DFT results

[HSE] monoclinic Re₄NbTa₂ in C2/m, No. 12: formation energy = -0.29 eV/atom
[SevenNet-0 (machine-learned potential)] Pb3AsO4F3 in P1: formation energy = -1.73 eV/atom
[r²SCAN] monoclinic W₂La₂C₃ in C2/m, No. 12: formation energy = -0.29 eV/atom
[optB88-vdW] hexagonal Hf₃YN₄ in P6₃/mmc, No. 194: formation energy = -2.16 eV/atom
[r2SCAN+rVV10] W4Se3Te5 in Cm: formation energy = -0.26 eV/atom
[LAK] monoclinic Sr₂Ge₃O₈ in C2/m, No. 12 (remark: doubtful: it includes the strain energy of another functional's geometry): formation energy = -2.39 eV/atom
[GGA-PBEsol] NbTa3Co7Cu in P3m1: formation energy = -0.19 eV/atom
[optB88-vdW] tetragonal Pt₄FeNi₃ in P4/mmm, No. 123 (remark: doubtful: it includes the strain energy of another functional's geometry): formation energy = -0.12 eV/atom
[rVV10] C20H13Br2N in P-1: formation energy = -0.06 eV/atom
[r2SCAN+rVV10] rhombohedral CaSrS₂O₈ in R3̄, No. 148 (remark: doubtful: it includes the strain energy of another functional's geometry): formation energy = -2.48 eV/atom
[revTPSS] monoclinic ZnCu₂Si₂ in C2/m, No. 12 (remark: doubtful: it includes the strain energy of another functional's geometry): formation energy = 0.08 eV/atom
[GAM] cubic Pt₆Ti₂B in Fm3̄m, No. 225: formation energy = -0.48 eV/atom
[SOGGA] orthorhombic PdZr₂Si₂ in Immm, No. 71: formation energy = -1.07 eV/atom
[HSE] hexagonal CdNiCe in P6̄2m, No. 189 (remark: doubtful: it includes the strain energy of another functional's geometry): formation energy = -0.28 eV/atom
[HSE] hexagonal AlTaHf in P6₃/mmc, No. 194 (remark: doubtful: it includes the strain energy of another functional's geometry): formation energy = -0.31 eV/atom
[SevenNet-0+D3(BJ) (machine-learned potential)] trigonal Al₂In₄P₅As in P3m1, No. 156: formation energy = -0.28 eV/atom